r2SCAN+rVV10 gives the reaction N-H* + SiMe2(NMe2)2 → N-SiMe2(NMe2)* + HNMe2 (first ligand exchange) on β-Si3N4(0001) with 6.0 NH2 and 6.0 NH per nm² (1.50 nm² cell) a d_Si-N (new bond, final state) of 1.71 Å.